Crystal, Space group, Case, Theory, Remark, Substitution energy E_sub [eV]
MgZrSb2, "P-3m1, No. 164", "copper at the magnesium position, sublattice concentration 1/9", LDA, doubtful: it includes the strain energy of another functional's geometry, 1.2
B2 CoFe, "Pm-3m, No. 221", "vanadium at the cobalt position, sublattice concentration 1/16", PBEsol, doubtful, 0.0
D022 VAl3, I4/mmm, "Re substituting for Al (site 2 of 2), 1 in 27", PET-OMAD-S (machine-learned potential), -, 0.8
In3P2Sb, P21, "Ge substituting for Sb, 1 in 4", PBEsol, doubtful, 0.5
Sc3RuAl2, "P4/mmm, No. 123", "iron at the ruthenium position, sublattice concentration 1/4", PBEsol, -, 1.0
C15 TiCo2, "Fd-3m, No. 227", "zinc at the titanium position, sublattice concentration 1/8", MS1, doubtful: it includes the strain energy of another functional's geometry, 1.1
thortveitite-type Sc2Ge2O7, -, "lead at the scandium position, sublattice concentration 1/6", PBEsol, -, 7.0
PdAgZnIn, "F-43m, No. 216", "gold at the zinc position, sublattice concentration 1/8", MACE-MPA-0 (machine-learned potential), -, -0.1